Calculated properties

Task: estimate the B2GP-PLYP-D3(BJ)//ωB97X-D3(BJ) result for gaseous Ta(O)Me2 (name: dimethyloxotantalum) (remark: not checked against measurements).
Answer: vertical ionization energy 7.67 eV, adiabatic IP 7.18 eV, vertical electron affinity (VEA) 0.88 eV, adiabatic electron affinity (AEA) 1.07 eV and vertical detachment energy of the anion 1.19 eV

Q: What does CCSD(T)//ωB97X-D3(BJ) give for gaseous CdBr (name: cadmium monobromide) (remark: not checked against measurements)?
A: The vertical ionization energy is 8.51 eV, the adiabatic IP is 8.45 eV, the vertical electron affinity (VEA) is 2.17 eV, the adiabatic electron affinity (AEA) is 2.44 eV and the vertical detachment energy of the anion is 2.80 eV.

Q: What does r2SCAN-D4//ωB97X-D3(BJ) give for gaseous HfOBr2 (name: dibromooxohafnium) (remark: not checked against measurements)?
A: The vertical ionization energy is 10.19 eV, the adiabatic IP is 9.93 eV, the vertical electron affinity (VEA) is 2.23 eV, the adiabatic electron affinity (AEA) is 2.29 eV and the vertical detachment energy of the anion is 2.43 eV.

Task: estimate the PBE0-D3(BJ)//ωB97X-D3(BJ) result for gaseous TeI (name: tellurium monoiodide) (remark: not checked against measurements).
Answer: vertical ionization energy 8.37 eV, adiabatic IP 8.37 eV and adiabatic electron affinity (AEA) 2.29 eV

Q: What does r2SCAN-D4//ωB97X-D3(BJ) give for gaseous Rh(thd)(CO)2 (name: dicarbonyl(2,2,6,6-tetramethyl-3,5-heptanedionato)rhodium) (remark: not checked against measurements)?
A: The vertical ionization energy is 8.04 eV, the adiabatic IP is 7.97 eV, the adiabatic electron affinity (AEA) is 0.85 eV and the vertical detachment energy of the anion is 1.91 eV.

Q: What does r2SCAN-D4//ωB97X-D3(BJ) give for gaseous Ir(MeCp)(CO)2 (name: dicarbonyl(methylcyclopentadienyl)iridium) (remark: not checked against measurements)?
A: The vertical ionization energy is 7.49 eV, the adiabatic IP is 7.26 eV, the adiabatic electron affinity (AEA) is 0.45 eV and the vertical detachment energy of the anion is 1.32 eV.

Q: What does ωB97M-V//ωB97X-D3(BJ) give for gaseous Ru(CO)(NH3) (name: ammine(carbonyl)ruthenium) (remark: not checked against measurements)?
A: The vertical ionization energy is 6.69 eV, the vertical electron affinity (VEA) is 0.51 eV, the adiabatic electron affinity (AEA) is 0.60 eV and the vertical detachment energy of the anion is 0.65 eV.

Q: What does r2SCAN-D4//ωB97X-D3(BJ) give for gaseous FNO (name: nitrosyl fluoride) (remark: not checked against measurements)?
A: The vertical ionization energy is 12.94 eV, the adiabatic ionization energy (cation is a weakly bound complex of fragments) is 12.25 eV, the vertical electron affinity (VEA) is 0.33 eV, the adiabatic electron affinity (AEA) with a strongly stretched anion geometry is 1.32 eV and the vertical detachment energy of the anion (strongly elongated geometry) is 2.14 eV.

Task: estimate the PBE0-D3(BJ)//ωB97X-D3(BJ) result for gaseous SnH3(OSiMe3) (name: trihydrido(trimethylsiloxo)tin) (remark: not checked against measurements).
Answer: vertical ionization energy 9.41 eV, adiabatic IP 8.71 eV, adiabatic electron affinity (AEA) 0.18 eV and vertical detachment energy of the anion 1.91 eV

Task: estimate the PBE0-D3(BJ)//ωB97X-D3(BJ) result for gaseous ICN (name: cyanogen iodide).
Answer: vertical ionization energy 10.71 eV and adiabatic IP 10.66 eV

Q: What does PBE0-D3(BJ)//ωB97X-D3(BJ) give for gaseous AlMe2(OtBu) (name: (tert-butoxo)dimethylaluminium) (remark: not checked against measurements)?
A: The vertical ionization energy is 9.08 eV and the adiabatic IP is 8.71 eV.

Task: estimate the B2GP-PLYP-D3(BJ)//ωB97X-D3(BJ) result for gaseous AlMeEt (name: ethyl(methyl)aluminium) (remark: not checked against measurements).
Answer: vertical ionization energy 6.87 eV, vertical electron affinity (VEA) 0.56 eV, adiabatic electron affinity (AEA) 0.85 eV and vertical detachment energy of the anion 1.07 eV

Task: estimate the CCSD(T)//ωB97X-D3(BJ) result for gaseous IrI3 (name: iridium triiodide) (remark: not checked against measurements; includes a large, rough spin-orbit shift; a ground state's spin is unsure).
Answer: vertical ionization energy 8.16 eV

Q: What does CCSD(T)//ωB97X-D3(BJ) give for gaseous SnF(NH2) (name: amidofluorotin) (remark: not checked against measurements)?
A: The vertical ionization energy is 9.89 eV, the adiabatic IP is 9.12 eV, the vertical electron affinity (VEA) is 0.24 eV, the adiabatic electron affinity (AEA) is 0.55 eV and the vertical detachment energy of the anion is 1.09 eV.

Task: estimate the PBE0-D3(BJ)//ωB97X-D3(BJ) result for gaseous CoCl2(NCMe) (name: (acetonitrile)dichlorocobalt) (remark: not checked against measurements).
Answer: vertical ionization energy 8.99 eV, adiabatic IP 8.71 eV, vertical electron affinity (VEA) 1.32 eV, adiabatic electron affinity (optimised anion fragmented but still loosely held together) 1.97 eV and vertical electron detachment energy of the weakly bound anionic fragment complex 3.06 eV

Q: What does B2GP-PLYP-D3(BJ)//ωB97X-D3(BJ) give for gaseous GeH3(NMe2) (name: (dimethylamino)germane) (remark: not checked against measurements)?
A: The vertical ionization energy is 8.33 eV and the adiabatic IP is 7.71 eV.

Q: What does r2SCAN-D4//ωB97X-D3(BJ) give for gaseous Ga(NEt2)3 (name: tris(diethylamido)gallium) (remark: this method's mean absolute error is over its lab check's limit)?
A: The vertical ionization energy is 6.67 eV.

Q: What does B2GP-PLYP-D3(BJ)//ωB97X-D3(BJ) give for gaseous TiFCl3 (name: trichlorofluorotitanium)?
A: The vertical ionization energy is 11.83 eV.

Q: What does r2SCAN-D4//ωB97X-D3(BJ) give for gaseous AlH2(OSiH3) (name: dihydrido(siloxo)aluminium) (remark: not checked against measurements)?
A: The vertical ionization energy is 9.95 eV, the adiabatic IP is 9.99 eV, the adiabatic electron affinity (AEA) is 0.54 eV and the vertical detachment energy of the anion is 1.37 eV.

Task: estimate the PBE0-D3(BJ)//ωB97X-D3(BJ) result for gaseous NHF2 (name: difluoroamine).
Answer: vertical ionization energy 12.11 eV

Q: What does PBE0-D3(BJ)//ωB97X-D3(BJ) give for gaseous AlH3(C2H4) (name: (ethylene)trihydridoaluminium) (remark: not checked against measurements)?
A: The vertical ionization energy is 10.21 eV, the adiabatic ionisation energy to the rearranged cation is 7.40 eV, the adiabatic electron affinity (AEA) is 0.85 eV and the vertical detachment energy of the anion is 2.13 eV.

Task: estimate the ωB97M-V//ωB97X-D3(BJ) result for gaseous Sb(iPr)Cl2 (name: dichloro(isopropyl)antimony) (remark: not checked against measurements).
Answer: vertical ionization energy 9.22 eV, adiabatic IP 8.73 eV, adiabatic electron affinity (AEA) 1.59 eV and vertical detachment energy of the anion 3.34 eV

Q: What does B2GP-PLYP-D3(BJ)//ωB97X-D3(BJ) give for gaseous SiH(OH)2 (name: hydridodihydroxosilicon) (remark: not checked against measurements)?
A: The vertical ionization energy is 8.13 eV, the adiabatic IP is 6.79 eV, the vertical electron affinity (VEA) is 0.34 eV, the adiabatic electron affinity (AEA) is 1.01 eV and the vertical detachment energy of the anion is 1.77 eV.

Q: What does B2GP-PLYP-D3(BJ)//ωB97X-D3(BJ) give for gaseous AgH (name: silver monohydride) (remark: not checked against measurements)?
A: The vertical ionization energy is 9.28 eV, the adiabatic IP is 9.23 eV, the vertical electron affinity (VEA) is 0.47 eV, the adiabatic electron affinity (AEA) is 0.51 eV and the vertical detachment energy of the anion is 0.54 eV.

Q: What does ωB97M-V//ωB97X-D3(BJ) give for gaseous Mo(NtBu)2(NMe2) (name: bis(tert-butylimido)(dimethylamido)molybdenum) (remark: not checked against measurements)?
A: The vertical ionization energy is 6.90 eV, the adiabatic IP is 6.47 eV, the vertical electron affinity (VEA) is 0.99 eV, the adiabatic electron affinity (AEA) is 1.23 eV and the vertical detachment energy of the anion is 1.23 eV.

Task: estimate the ωB97M-V//ωB97X-D3(BJ) result for gaseous Ru(NH2)2 (name: diamidoruthenium) (remark: not checked against measurements; a ground state's spin is unsure).
Answer: vertical ionization energy 7.48 eV, adiabatic IP 7.32 eV and vertical electron affinity (VEA) 0.64 eV

Task: estimate the CCSD(T)//ωB97X-D3(BJ) result for gaseous SiH(CF3) (name: hydrido(trifluoromethyl)silicon) (remark: not checked against measurements).
Answer: vertical ionization energy 10.18 eV, adiabatic IP 9.64 eV, vertical electron affinity (VEA) 1.62 eV and vertical detachment energy of the anion 1.84 eV

Task: estimate the PBE0-D3(BJ)//ωB97X-D3(BJ) result for gaseous RhI (name: rhodium monoiodide) (remark: not checked against measurements; includes a large, rough spin-orbit shift).
Answer: vertical ionization energy 8.23 eV

Q: What does ωB97M-V//ωB97X-D3(BJ) give for gaseous Cu(PMe3) (name: (trimethylphosphine)copper) (remark: not checked against measurements)?
A: The vertical ionization energy is 5.10 eV, the adiabatic IP is 5.02 eV, the adiabatic electron affinity (optimised anion fragmented but still loosely held together) is 0.57 eV and the vertical electron detachment energy of the weakly bound anionic fragment complex is 1.31 eV.

Q: What does ωB97M-V//ωB97X-D3(BJ) give for gaseous MgCl(SH) (name: chloro(sulfanyl)magnesium) (remark: not checked against measurements)?
A: The vertical ionization energy is 9.90 eV, the adiabatic IP is 9.63 eV, the vertical electron affinity (VEA) is 0.33 eV, the adiabatic electron affinity (AEA) is 0.87 eV and the vertical detachment energy of the anion is 1.59 eV.

Q: What does r2SCAN-D4//ωB97X-D3(BJ) give for gaseous CoCl2(AsH3) (name: (arsine)dichlorocobalt) (remark: not checked against measurements)?
A: The vertical ionization energy is 8.75 eV, the vertical electron affinity (VEA) is 2.03 eV, the adiabatic electron affinity (AEA) is 2.22 eV and the vertical detachment energy of the anion is 2.43 eV.

Task: estimate the CCSD(T)//ωB97X-D3(BJ) result for gaseous BeMe2 (name: dimethylberyllium) (remark: not checked against measurements).
Answer: vertical ionization energy 10.66 eV and adiabatic IP 10.01 eV